DFT (r2SCAN) gives cubic molybdenum manganese silicide MoMn₂Si (space group Fm3̄m) a N(E) within ~0.2 eV of E_F of 0.366 states/eV per atom and an avg. Fermi velocity v_F of 2.368 10⁵ m/s.
DFT (PBEsol) gives olivine LiCdPO₄ (ε = -2.25% along [100], all other strain components zero) an average nearest-neighbor distance of 1.720 Å, a shortest bond length from O to its first coordination sphere of 1.533 Å and a first-shell O bond distance (max.) of 1.566 Å.
rSCAN gives monoclinic Nb₃CN₂ (space group C2/m) (ε_biax = -2.25% in the (001) plane) a N(E) within ~0.4 eV of E_F of 0.415 states/eV per atom, a strain energy per atom of 17.66 meV/atom and an average of the two in-plane principal stresses (tension taken as positive) of -10.93 GPa.
DFT (PBEsol) predicts that MgZnSi2Sb4 (space group I-4) has a mean atomic volume of 29 Å3/atom.